crystal & symmetry & system & functional & remark & result \\
\hline
epsilon-MoO$_3$ & - & 2D form, 2 layers & rVV10 & - & harmonic mean of the directional hole effective masses 1.214 mₑ \\
Ge$_3$Si$_3$P$_4$As$_2$ & Cm, monoclinic & - & PBE+D3(BJ) & - & harmonic mean of the directional hole effective masses 0.315 mₑ \\
Sn2Ge6S3Se5 & Pm & - & LDA & - & harmonic mean of the directional hole effective masses 0.288 mₑ \\
Zn$_2$CdMgSe$_4$ & Pm, monoclinic & - & PBE & - & harmonic mean of the directional hole effective masses 0.322 mₑ; enthalpy of mixing ΔH$_{mix}$ from the P3m1 end members CdZnSe$_2$ and MgZnSe$_2$ 0.086 meV/atom \\
CdH$_2$O$_2$ & P-3m1, trigonal & 2D form, 2 layers & r2SCAN+rVV10 & doubtful & harmonic mean of the directional hole effective masses 1.132 mₑ \\
AlAgCl$_4$ & C2/m, monoclinic & 2D form, 2 layers & PBE+D3(BJ) & - & harmonic mean of the directional hole effective masses 2.304 mₑ \\
Al$_4$SiO$_8$ & C2/m, monoclinic & - & RPBE & - & harmonic mean of the directional hole effective masses 4.499 mₑ \\
In3GaSe3S & Pm & - & PBE+D3(BJ) & - & harmonic mean of the directional hole effective masses 0.161 mₑ; Hill-averaged shear modulus G$_H$ 16.30 GPa; aggregate Young's modulus Y (VRH) 41.10 GPa; highest zone-center phonon frequency of the computed cell 285.9 cm-1; enthalpy of mixing ΔH$_{mix}$ from the Pm end members In$_3$GaSe$_4$ and In$_3$GaS$_4$ -0.146 meV/atom \\
Mo$_2$WS$_6$ & Cm, monoclinic & 2D form, 2 layers & PBE+D3(BJ) & - & harmonic mean of the directional hole effective masses 1.057 mₑ \\
Sc2InAl2N5 & C2/m & - & PBE & - & harmonic mean of the directional hole effective masses 0.508 mₑ; Hill-averaged shear modulus G$_H$ 130.7 GPa; aggregate Young's modulus Y (VRH) 321.7 GPa \\
SnC$_2$SiO$_8$ & Imm2, orthorhombic & - & PW91 & - & harmonic mean of the directional hole effective masses 2.357 mₑ \\
Sb$_2$SeTe$_2$ & R3m, rhombohedral & 2D form, 2 layers & PBE+D3(BJ) & - & harmonic mean of the directional hole effective masses 0.230 mₑ \\
Cs2TeSe2 & Cmc21 & - & PW91 & - & harmonic mean of the directional hole effective masses 1.517 mₑ \\
VNbMn$_2$O$_7$ & Cm, monoclinic & - & PBE & - & harmonic mean of the directional hole effective masses 1.208 mₑ; maximum local spin moment 4.274 μ_B \\
ScInGa2O6 & R3 & - & LDA & doubtful & harmonic mean of the directional hole effective masses 1.874 mₑ \\
MoWS$_2$Se$_2$ & Pm, monoclinic & 2D form, 2 layers & PBE+D3(BJ) & - & harmonic mean of the directional hole effective masses 1.048 mₑ \\
ordered Hf$_{0.25}$Zr$_{0.75}$Se$_2$ & P-3m1, trigonal & 2D form, 1 layer & rev-vdW-DF2 & - & harmonic mean of the directional hole effective masses 0.171 mₑ \\
Ag$_2$KCsO$_2$ & Immm, orthorhombic & - & AM05 & doubtful & harmonic mean of the directional hole effective masses 3.165 mₑ \\
sodium bismuth fluoride & R-3m & - & PBEsol+D3(BJ) & doubtful & harmonic mean of the directional hole effective masses 3.211 mₑ \\
ordered W$_{0.5}$Mo$_{0.5}$Se$_2$ & Pmma, orthorhombic & - & LDA & - & harmonic mean of the directional hole effective masses 0.857 mₑ \\
Cd$_5$PbSeS$_4$Te & Cm, monoclinic & - & PBEsol & doubtful & harmonic mean of the directional hole effective masses 0.848 mₑ \\
Sn$_2$Ge$_2$Se$_3$Te & Pm, monoclinic & - & LDA & doubtful: the gap is so narrow that the bands may be inverted & harmonic mean of the directional hole effective masses 0.183 mₑ \\
ordered Mg$_2$Si$_{0.25}$Ge$_{0.75}$ & Pm-3m, cubic & - & LDA & doubtful: the gap is so narrow that the bands may be inverted & harmonic mean of the directional hole effective masses 0.179 mₑ \\
MoW$_3$S$_4$Te$_4$ & Pm, monoclinic & - & rev-vdW-DF2 & - & harmonic mean of the directional hole effective masses 1.212 mₑ \\